AuRh5Ti2 (Pbam) by r2SCAN meta-GGA => average interband ε₂ between 800 and 2500 nm 41